First-principles data

Ti₂Mo₂CN₃ (space group Imm2, orthorhombic), +2.25% shear deformation between [001] and [100] / r²SCAN / electronic density of states near the Fermi level (within about 0.2 eV): 0.347 states/eV per atom / E(ε) − E(0): 2.770 meV/atom / shear component of the stress tensor: 3.961 GPa
Zr4NbN5 (space group Immm) / r2SCAN+rVV10 / electronic density of states near the Fermi level (within about 0.2 eV): 0.361 states/eV per atom
Pd₃Ru₂NiSi₃ (space group Pm, monoclinic) / GGA-PBEsol / electronic density of states near the Fermi level (within about 0.2 eV): 0.589 states/eV per atom
mercury telluride (space group P6₄22, hexagonal) / DFT-LDA (remark: doubtful) / electronic density of states near the Fermi level (within about 0.2 eV): 0.022 states/eV per atom
Ni₂PAs (space group P6̄m2, hexagonal), +1% biaxial strain parallel to (0001) / GGA-PBEsol / electronic density of states near the Fermi level (within about 0.2 eV): 0.525 states/eV per atom / E(ε) − E(0): 2.185 meV/atom / average of the two in-plane principal stresses (tension taken as positive): 2.745 GPa
SiC (space group P63/mmc) / PW91 / electronic density of states near the Fermi level (within about 0.2 eV): 0.119 states/eV per atom
TaVC (space group P3m1, trigonal) / DFT-LDA / electronic density of states near the Fermi level (within about 0.2 eV): 0.437 states/eV per atom / average electron speed at the Fermi level: 2.562 10⁵ m/s
Hf4CN (space group I-4m2), -0.75% biaxial strain in the (001) plane / GGA-PBEsol / electronic density of states near the Fermi level (within about 0.2 eV): 0.381 states/eV per atom / average of the two in-plane principal stresses (tension taken as positive): -3.365 GPa
CoZr₃Ni₂Si₃ (space group P3m1, trigonal), (0001) plane strained biaxially by -3%, remaining dimensions unchanged / GGA-PBE / electronic density of states near the Fermi level (within about 0.2 eV): 0.519 states/eV per atom / E(ε) − E(0): 31.17 meV/atom / average of the two in-plane principal stresses (tension taken as positive): -10.53 GPa
In₂CuP (space group Cmcm, orthorhombic) / PBEsol+D3(BJ) (remark: doubtful) / electronic density of states near the Fermi level (within about 0.2 eV): 0.289 states/eV per atom
TiVO₄ (space group I4̄m2, tetragonal), +2.4% biaxial strain parallel to (001) / PW91 / electronic density of states near the Fermi level (within about 0.2 eV): 0.551 states/eV per atom / electron spin polarization in an energy window around EF: 97.28 % / largest atomic spin magnetic moment: 0.995 Bohr magnetons
MoGeSi (space group Cmcm, orthorhombic), -1% biaxial strain parallel to (010) / GGA-PBEsol / electronic density of states near the Fermi level (within about 0.2 eV): 0.148 states/eV per atom
GeScSbSe₂Te₂ (space group I4̄m2, tetragonal), ε_[001] = -2.4%, uniaxial / GGA-PBE (remark: doubtful) / electronic density of states near the Fermi level (within about 0.2 eV): 0.143 states/eV per atom
MnAs (space group F-43m) / MS2 / electronic density of states near the Fermi level (within about 0.2 eV): 0.600 states/eV per atom / average electron speed at the Fermi level: 5.404 10⁵ m/s / electron spin polarization in an energy window around EF: 8.46 % / largest atomic spin magnetic moment: 3.769 Bohr magnetons [lab value: MnAs (P63/mmc): ordered moment = 2.7 μB (powder, for Mn, 293 K, form factor extrapolated to H = 0, neutron diffraction)]
HfPd (space group Pm-3m) / r²SCAN / electronic density of states near the Fermi level (within about 0.2 eV): 0.848 states/eV per atom / average electron speed at the Fermi level: 5.752 10⁵ m/s
Ag2Cd (space group I4/mmm) / GGA-PBE / electronic density of states near the Fermi level (within about 0.2 eV): 0.283 states/eV per atom
Au₂SiPSb (space group Amm2, orthorhombic) / GGA-PBEsol / electronic density of states near the Fermi level (within about 0.2 eV): 0.388 states/eV per atom
CaHfCd₄Sb₄ (space group P2/m, monoclinic) / RPBE (remark: doubtful) / electronic density of states near the Fermi level (within about 0.2 eV): 0.334 states/eV per atom
AuAlO₂ (space group P4/mmm, tetragonal) / DFT-LDA / electronic density of states near the Fermi level (within about 0.2 eV): 0.320 states/eV per atom / average electron speed at the Fermi level: 2.185 10⁵ m/s
Co₆TaGeSi (space group P6̄, hexagonal) / r²SCAN / electronic density of states near the Fermi level (within about 0.2 eV): 0.721 states/eV per atom / electron spin polarization in an energy window around EF: -60.93 % / largest atomic spin magnetic moment: 0.978 Bohr magnetons
TaNbP₂ (space group P6̄m2, hexagonal) / revPBE / electronic density of states near the Fermi level (within about 0.2 eV): 0.171 states/eV per atom / average electron speed at the Fermi level: 3.666 10⁵ m/s
In₃Sn (space group Cm, monoclinic) / r²SCAN / electronic density of states near the Fermi level (within about 0.2 eV): 0.309 states/eV per atom
La2MoN2O2 (space group P-6m2) / revPBE / electronic density of states near the Fermi level (within about 0.2 eV): 0.226 states/eV per atom / electron spin polarization in an energy window around EF: -39.63 % / largest atomic spin magnetic moment: 0.981 Bohr magnetons
Heusler MnRu2Si (space group Fm-3m) / r²SCAN / electronic density of states near the Fermi level (within about 0.2 eV): 0.524 states/eV per atom / average electron speed at the Fermi level: 3.803 10⁵ m/s / electron spin polarization in an energy window around EF: 88.26 % / largest atomic spin magnetic moment: 3.361 Bohr magnetons
Zr₃C₂ (space group P6₃/mmc, hexagonal) / rSCAN / electronic density of states near the Fermi level (within about 0.2 eV): 0.240 states/eV per atom
AgCuAl (space group I4mm) / PW91 / electronic density of states near the Fermi level (within about 0.2 eV): 0.224 states/eV per atom / average electron speed at the Fermi level: 11.09 10⁵ m/s
bcc tantalum / DFT-LDA / electronic density of states near the Fermi level (within about 0.2 eV): 1.269 states/eV per atom / average electron speed at the Fermi level: 6.386 10⁵ m/s
MoReTe₄ (space group P6̄m2, hexagonal), at 2 gigapascals / GGA-PBE / electronic density of states near the Fermi level (within about 0.2 eV): 0.651 states/eV per atom
NbSnS₄, two-dimensional crystal / GGA-PBE / electronic density of states near the Fermi level (within about 0.2 eV): 0.473 states/eV per atom
NbWSe₄ (space group P6̄m2, hexagonal), ε_[11̄00] = -3%, uniaxial / rVV10 / electronic density of states near the Fermi level (within about 0.2 eV): 0.489 states/eV per atom / E(ε) − E(0): 8.861 meV/atom / axial stress under uniaxial loading (tensile positive): -4.253 GPa
HfFe₂C (space group Fm3̄m, cubic) / GGA-PBEsol (remark: doubtful) / electronic density of states near the Fermi level (within about 0.2 eV): 0.087 states/eV per atom
Hf₄ZrN₅ (space group R3̄m, rhombohedral), +2% biaxial strain parallel to (010) / GGA-PBE / electronic density of states near the Fermi level (within about 0.2 eV): 0.311 states/eV per atom